{"formula": "HfPd2Au4", "sg": "No. 12", "xc": "DFT (r2SCAN)", "Pd quadrupolar coupling magnitude [MHz]": 90.5, "highest NQR transition frequency for Pd [MHz]": 27.0}
{"formula": "Co(NH3)2Cl2", "sg": "No. 12", "xc": "r2SCAN+U+rVV10", "Cl quadrupolar coupling magnitude [MHz]": 11.4, "highest NQR transition frequency for Cl [MHz]": 5.80}
{"formula": "Sr2MgPd4Bi3", "sg": "No. 115", "xc": "r2SCAN+rVV10", "Mg quadrupolar coupling magnitude [MHz]": 4.11, "highest NQR transition frequency for Mg [MHz]": 1.23}
{"formula": "MnPt4Cu4", "sg": "I4/mmm", "xc": "DFT (r2SCAN)", "Cu quadrupolar coupling magnitude [MHz]": 10.4, "highest NQR transition frequency for Cu [MHz]": 5.40}
{"formula": "La2ON", "sg": "R-3m", "xc": "DFT (r2SCAN)", "O quadrupolar coupling magnitude [MHz]": 0.157, "highest NQR transition frequency for O [MHz]": 0.047, "V_zz at the N nucleus [×10²¹ V/m²]": 0.20, "EFG asymmetry parameter η at the N site": 0.00, "N quadrupolar coupling magnitude [MHz]": 0.097, "highest NQR transition frequency for N [MHz]": 0.073}
{"formula": "LaMg11Pd", "sg": "C2/m", "xc": "DFT (r2SCAN)", "Pd quadrupolar coupling magnitude [MHz]": 48.2, "highest NQR transition frequency for Pd [MHz]": 13.4}
{"formula": "BaLaTe2", "sg": "P63/mmc", "xc": "r2SCAN+rVV10", "La quadrupolar coupling magnitude [MHz]": 2.10, "highest NQR transition frequency for La [MHz]": 0.450, "V_zz at the Te nucleus [×10²¹ V/m²]": -0.59, "EFG asymmetry parameter η at the Te site": 0.00}
{"formula": "Ta4NiGe", "sg": "P4/mcc", "xc": "DFT (r2SCAN)", "Ni quadrupolar coupling magnitude [MHz]": 30.0, "highest NQR transition frequency for Ni [MHz]": 15.0, "V_zz at the Ge nucleus [×10²¹ V/m²]": 10.6, "EFG asymmetry parameter η at the Ge site": 0.00, "Ge quadrupolar coupling magnitude [MHz]": 50.1, "highest NQR transition frequency for Ge [MHz]": 8.35}
{"formula": "Hf2TaRh", "sg": "P4/mmm", "xc": "DFT (r2SCAN)", "Ta quadrupolar coupling magnitude [MHz]": 2046, "highest NQR transition frequency for Ta [MHz]": 438, "V_zz at the Rh nucleus [×10²¹ V/m²]": -5.69, "EFG asymmetry parameter η at the Rh site": 0.00}
{"formula": "CeGdAs", "sg": "No. 139", "xc": "DFT (r2SCAN)", "As quadrupolar coupling magnitude [MHz]": 10.0, "highest NQR transition frequency for As [MHz]": 5.02}
{"formula": "C14H18Cl4MoN2", "sg": "No. 12", "xc": "r2SCAN+rVV10", "Mo quadrupolar coupling magnitude [MHz]": 8.79, "highest NQR transition frequency for Mo [MHz]": 2.64, "V_zz at the Cl nucleus [×10²¹ V/m²]": 9.72, "EFG asymmetry parameter η at the Cl site": 0.45, "Cl quadrupolar coupling magnitude [MHz]": 19.2, "highest NQR transition frequency for Cl [MHz]": 9.91}
{"formula": "La2TiRh4As3", "sg": "No. 115", "xc": "DFT (r2SCAN)", "Ti quadrupolar coupling magnitude [MHz]": 10.7, "highest NQR transition frequency for Ti [MHz]": 2.28}